Simulation summary

DFT-PBE predicts that a (1 1 1) slab of Au (7.1 Å film) (remark: doubtful: it includes the strain energy of another functional's geometry) has a surface formation energy of 0.6 J/m2. In experiments on Au (fcc, Fm-3m), the mean surface energy is 1.4 J/m² (solid surface tension).
SevenNet-0 (machine-learned potential) gives the (010) surface of B2NAs (Cm) (5.6 Å film) a surface formation energy of 0.2 J/m2.
PET-OMAD-S (machine-learned potential) gives a (101̄1) slab of Ba₂N (R3̄m, rhombohedral) (10.1 Å film) a surface formation energy of 0.2 J/m2.
DFT (r2SCAN) gives a (1 1 1) slab of NiSi₂ (Fm3̄m, cubic) (6.2 Å film) (remark: doubtful: it includes the strain energy of another functional's geometry) a surface formation energy of 1.2 J/m2.
optB88-vdW predicts that a (0 1 0) slab of HfO₂ (P2₁2₁2, orthorhombic) (5.1 Å film) has a surface formation energy of 2.6 J/m2.
Vashishta (force field) gives a (1 0 0) slab of α-cristobalite SiO₂ (P4₃2₁2, tetragonal) (7.6 Å film) a surface formation energy of 0.7 J/m2. When SiO2 (amorphous) is measured, the mean surface energy is 0.27 J/m² (surface enthalpy).
DFT (r2SCAN) gives a (112̄0) slab of Zn₄MnSe₅ (R3m, rhombohedral) (8.2 Å film) a surface formation energy of 0.4 J/m2.
DFT-PBE gives a (112̄0) slab of δ-WN (P6̄m2, hexagonal) (8.5 Å film) a surface formation energy of 1.7 J/m2.